r²SCAN+rVV10 gives KCu₄S₃ in Cmcm a highest plasma frequency of 3.57 eV and a ratio of the highest to the middle plasma frequency of 3.1. r²SCAN+rVV10 predicts that BaSi3 in P63/mmc has a highest plasma frequency of 9.40 eV and a ratio of the highest to the middle plasma frequency of 3.4. r²SCAN+rVV10 gives La₃ZrBi₂Sb₃ in P6₃/mcm a highest plasma frequency of 4.79 eV and a ratio of the highest to the middle plasma frequency of 3.2. r²SCAN+rVV10 gives Y₄IrI₅ in C2/m a highest plasma frequency of 1.80 eV and a ratio of the highest to the middle plasma frequency of 2.7. r²SCAN+rVV10 predicts that PdNb₂Se₆ in C2/m has a highest plasma frequency of 2.91 eV and a ratio of the highest to the middle plasma frequency of 2.5. r²SCAN+rVV10 gives MoP2 in C2/m a highest plasma frequency of 3.70 eV and a ratio of the highest to the middle plasma frequency of 1.9. r²SCAN+rVV10 gives BaMo₃S₃ in P6₃/m a highest plasma frequency of 4.50 eV and a ratio of the highest to the middle plasma frequency of 5.9. r²SCAN+rVV10 gives LaIr3B2 in P6/mmm a highest plasma frequency of 4.71 eV and a ratio of the highest to the middle plasma frequency of 1.4. r²SCAN+rVV10 gives ScMo₆S₈ in R3̄ a highest plasma frequency of 2.35 eV and a ratio of the highest to the middle plasma frequency of 2.1. r²SCAN+rVV10 gives BaSi2 in R-3m a highest plasma frequency of 4.04 eV and a ratio of the highest to the middle plasma frequency of 2.0. r²SCAN+rVV10 gives Na3NiGe3 in Cmcm a highest plasma frequency of 4.58 eV and a ratio of the highest to the middle plasma frequency of 4.7. r²SCAN+rVV10 predicts that Ho₃Rh₂Ge₃ in Cmcm has a highest plasma frequency of 3.89 eV and a ratio of the highest to the middle plasma frequency of 1.5. r²SCAN+rVV10 predicts that ThIr₃B₂ in P6/mmm has a highest plasma frequency of 7.49 eV and a ratio of the highest to the middle plasma frequency of 2.6. r²SCAN+rVV10 gives Y3RhSi3 in C2/m a highest plasma frequency of 2.53 eV and a ratio of the highest to the middle plasma frequency of 1.2. r²SCAN+rVV10 gives ThP₂ in Pnma a highest plasma frequency of 1.28 eV and a ratio of the highest to the middle plasma frequency of 1.1. r²SCAN+rVV10 predicts that Sc₄BI₅ in C2/m has a highest plasma frequency of 2.76 eV and a ratio of the highest to the middle plasma frequency of 2.7. r²SCAN+rVV10 predicts that TaPdTe5 in Cmcm has a highest plasma frequency of 4.51 eV and a ratio of the highest to the middle plasma frequency of 1.2. r²SCAN+rVV10 gives Ti3NiN in I4/mcm a highest plasma frequency of 3.23 eV and a ratio of the highest to the middle plasma frequency of 1.6. r²SCAN+rVV10 predicts that BaInGe₅ in Cmc2₁ has a highest plasma frequency of 5.20 eV and a ratio of the highest to the middle plasma frequency of 3.7. r²SCAN+rVV10 gives CaIr3B4 in P63/m a highest plasma frequency of 4.16 eV and a ratio of the highest to the middle plasma frequency of 3.4. r²SCAN+rVV10 gives La₃Si₃Cl₂ in C2/m a highest plasma frequency of 2.84 eV and a ratio of the highest to the middle plasma frequency of 2.1. r²SCAN+rVV10 predicts that TaSe₂S in P2₁/m has a highest plasma frequency of 7.95 eV and a ratio of the highest to the middle plasma frequency of 2.2. r²SCAN+rVV10 gives ZrIr₃B₄ in P6₃/m a highest plasma frequency of 4.04 eV and a ratio of the highest to the middle plasma frequency of 1.6. r²SCAN+rVV10 predicts that Sc3ZrC3 in R3c has a highest plasma frequency of 2.59 eV and a ratio of the highest to the middle plasma frequency of 1.2.